Calculated properties

Formula; Symmetry; Case; Method; (0/−1) acceptor level above the valence band [eV]; (0/−1) acceptor level below the conduction band [eV]
Ag2CdSiSe2S2; C2; Li on Cd's site; r²SCAN with HSE06 band edges; 0.15; 1.57